vdW-DF2 run on SO2Cl2 adsorbed on the clean Cu(111) surface, coverage 1.14 per nm², reacted: split into SO2 (on Cu) and 2 × Cl (on Cu), 2 S-Cl bonds opened finished: shortest bond from adsorbate Cl to surface Cu = 2.45 Å
r2SCAN+rVV10 run on TaCl5 adsorbed on the clean Cu2O(111) surface, molecularly adsorbed at 0.81 per nm² (remark: distant slab atoms move, so it may depend on the cell's size; the surface is metastable, as it has a lower form) finished: shortest bond from adsorbate Cl to surface Cu = 2.17 Å, shortest bond from adsorbate Ta to surface O = 1.92 Å, largest change in Ta-Cl bond length on adsorption = 0.349 Å